r2SCAN+rVV10 run on antipolar Pbca ZrO2 (201) slab in vacuum (8 cation layers), Miller indices referred to a 10.1 × 5.3 × 5.1 Å cell, clean surface (remark: not checked against measurements; the k-mesh can miss a band edge) finished: mean electron affinity χ of the two faces, referenced to the bulk conduction band minimum = 2.06 eV